With DFT (r2SCAN), we obtain for CsMgH$_3$ (R$\bar{3}$m) (at T = 300 K) a median free path (heat carriers) of 79 nm, a median speed (heat carriers) of 1.9 km/s and a median lifetime (heat carriers) of 45 ps. Calculations on BiCoO(PO$_4$) (P2$_1$/c) (at T = 300 K) with r2SCAN+U yield a median free path (heat carriers) of 31 nm, a median speed (heat carriers) of 2.3 km/s and a median lifetime (heat carriers) of 12 ps.